According to PBEsol ΔSCF on r2SCAN+rVV10 geometries, a C atom (in C9H22N3, which has no bond to the surface; bonded to 3 H and C; one of 4 alike) of reacted N,N'-diisopropyl-N'',N''-dimethylguanidine (turned into C9H22N3 (with H from the slab, with no bond to the surface)) on silanol-terminated SiO2 (α-cristobalite, (101) face) with 4.9 single ≡Si–OH sites per nm² (adsorbate coverage of 0.61 per nm²) (remark: its lab check passed, but had no case like this; other products may be lower) has a core-level C 1s binding energy (from the vacuum level of the adsorbate-free surface, calibrated to one measured line) of 290.82 eV.
At the r2SCAN ΔSCF on r2SCAN+rVV10 geometries level, a C atom (bonded to 3 H and N; one of 2 alike) of intact adsorbed HNMe2 on Ru(0001), with a quarter layer of O in hcp hollows (2×2) (coverage 0.99 per nm²) (remark: its lab check passed, but had no case like this) shows a core-level C 1s binding energy (from the Fermi level, calibrated to one measured line) of 285.45 eV.
According to r2SCAN ΔSCF on r2SCAN+rVV10 geometries, a C atom (bonded to 3 H and N; one of 8 alike) of intact adsorbed Ti(NMe2)4 on bare Mo(110) surface (adsorbate coverage of 0.89 per nm²) (remark: its lab check passed, but had no case like this; the hole is probably overscreened in this small cell; a charge-transfer final state, so the main line may lie higher) has a core-level C 1s binding energy (from the Fermi level, calibrated to one measured line) of 286.29 eV.
According to HSE06 ΔSCF on r2SCAN+rVV10 geometries, a C atom (bonded to H and 2 C; one of 2 alike) of intact adsorbed benzene on bare Si(100) p(2×2) surface with tilted dimers (adsorbate coverage of 0.85 per nm²) has a core-level C 1s binding energy (from the vacuum level of the adsorbate-free surface, calibrated to one measured line) of 289.09 eV.
At the r2SCAN ΔSCF on r2SCAN+rVV10 geometries level, a C atom (in C6H18HfN3; bonded to 3 H and N; one of 6 alike) of the adsorbed product of the step O-H* + Hf(NMe2)4 → O-Hf(NMe2)3* + HNMe2 on a-HfO2 (6.7 OH/nm²) (adsorbate coverage of 0.84 per nm²) (remark: its lab check passed, but had no case like this; one small patch, and a learned potential made the glass; the product may have lower forms) shows a core-level C 1s binding energy (from the vacuum level of the adsorbate-free surface, calibrated to one measured line) of 290.19 eV.